Calculated properties

We ran r2SCAN+rVV10 on the ligand transfer F* + Ga(NMe2)3 → NMe2* + GaF(NMe2)2, which hands NMe2 to a top Si atom (originally bonded to 3 O and 1 F) on a-SiO₂ with 4.1 F/nm² (in-plane supercell area: 1.45 nm2) (remark: this method missed its lab check on barriers; a lower path may exist; one patch of a glass that a learned potential made; other bonds change too; the saddle may be that of another motion; the surface is metastable, as it has a lower form) and found that its overall energy barrier, desorption included (largest energy rise from any state to any later state) is 1.25 eV.
When outward diffusion of H at the Si/Ti-terminated C54-TiSi2(131) surface (axes a < b < c, 1.4 H atoms/nm², from its most stable site 2.15 to 4.3 Å deep to that up to 2.15 Å deep) is calculated with BEEF-vdW on rescaled rev-vdW-DF2 geometries (remark: not checked against measurements), the overall energy barrier without zero-point correction is 0.38 eV.
When the ligand transfer F* + SiFCl3 → Cl* + SiF2Cl2, which hands Cl to a top Hf atom (originally bonded to 5 F and 3 O) on fluorinated (1̄11) facet of m-HfO₂ carrying 18.3 F per square nanometre (in-plane supercell area: 1.31 nm2) is calculated with rev-vdW-DF2//r2SCAN+rVV10 (remark: r2SCAN+rVV10 missed its lab check on barriers; other bonds change too; the barrier may be largely the molecule's release from another site; the product has a lower form; the starting site has a lower form; the surface is metastable, as it has a lower form), the overall energy barrier, desorption included (largest energy rise from any state to any later state) is 1.15 eV.
We ran HSE06-D3(BJ)//r2SCAN+rVV10 on the reaction O-H* + SiCl4 → O-SiCl3* + HCl (first ligand exchange) on hydroxylated wurtzite-phase ZnO(0001) surface, with 5.6 bridging OH per nm² (computational cell spanning 1.08 nm^2) (remark: r2SCAN+rVV10 missed its lab check on barriers; other bonds change too; the polar slab has an unscreened field; the products lie above the transition state; the saddle covers only part of the step) and found that its overall activation energy (maximum energy increase from any state to any later state, including desorption) is 1.42 eV.
When outward migration of oxygen at Ru(0001) (θ_O = 10.5 nm⁻² (6 atoms/cell), least-bound atom, IS: lowest minimum at depth 2.15–4.3 Å, FS: lowest subsurface minimum at depth ≤ 2.15 Å, rest of the adlayer still adsorbed) is calculated with RPBE on rescaled rev-vdW-DF2 geometries (remark: not checked against measurements), the overall energy barrier without zero-point correction is 1.23 eV.
When the reaction Si-H* + VOCl3 → Si-VOCl2* + HCl (ligand exchange on a hydrogen-ended surface) on Si(100)-(2×1) with H-Si-Si-H surface dimers (1.18 nm² simulation cell) is calculated with rev-vdW-DF2//r2SCAN+rVV10 (remark: not checked against measurements; includes a rearrangement after desorption), the overall activation energy, largest rise from any state to a later one, with desorption included is 1.35 eV.
When inward diffusion of H at the Si/Ti-terminated Ti5Si3(0001) surface (2.1 H atoms/nm², from its most stable site up to 2.15 Å deep to that 2.15 to 4.3 Å deep) is calculated with BEEF-vdW on rescaled rev-vdW-DF2 geometries (remark: not checked against measurements), the overall energy barrier without zero-point correction is 0.36 eV.
We ran r2SCAN+rVV10 on rescaled rev-vdW-DF2 geometries on F migration toward the Si-terminated (011) face of PtSi from below (cell axes with b < a < c, 1.3 F/nm², from the most stable site within the top 2.37 Å out to the most stable site on the surface) (remark: not checked against measurements; the saddle leads to a state with a displaced host atom) and found that its overall energy barrier without zero-point correction is 1.38 eV.
When Cl diffusion into the Al-terminated θ-CuAl₂(001) surface (1.4 Cl atoms/nm², from the lowest-energy site within 2.15 Å below the surface to the lowest-energy site at a depth of 2.15–5 Å) is calculated with r2SCAN+rVV10 on rescaled rev-vdW-DF2 geometries (remark: not checked against measurements), the overall energy barrier without zero-point correction is 0.67 eV.
We ran rev-vdW-DF2 on inward transport of atomic fluorine at the ZrSi₂ (021) facet terminated by silicon (with c < a < b, 9.8 fluorine atoms per square nanometre adsorbed (6 per cell), the most weakly bound one diffusing in from its most stable surface site to its most stable site up to 2.58 Å deep, the others staying on the surface) (remark: not checked against measurements; a whole plane shifted sideways, so it may depend on the slab's size; the saddle leads to a state with another adatom moved) and found that its overall energy barrier without zero-point correction is 4.11 eV, its zero-point energy (ZPE) contribution to the activation barrier is 0 eV and its attempt frequency at 300 °C is 2.8e+12 s⁻¹.
When B out-diffusion at the Si/Ti-terminated TiSi(210) surface (axes b < c < a, 1.0 B atoms/nm², from its most stable site up to 2.15 Å deep to that on the surface) is calculated with RPBE on rescaled rev-vdW-DF2 geometries (remark: not checked against measurements; run without spin, though it may be magnetic; a host atom moved far off its site; the saddle leads to a state with a displaced host atom), the overall energy barrier without zero-point correction is 1.98 eV.
We ran HSE06-D3(BJ)//r2SCAN+rVV10 on the ligand transfer F* + Al(CH3)3 → CH3* + AlF(CH3)2, which hands CH3 to a top Al atom (originally bonded to 5 F) on amorphous AlF₃ (in-plane supercell area: 1.39 nm2) (remark: r2SCAN+rVV10 missed its lab check on barriers; a higher saddle may lie on the way; a more strongly bound state lies off this path; one site of one small amorphous model) and found that its overall energy barrier, desorption included (largest energy rise from any state to any later state) is 1.24 eV.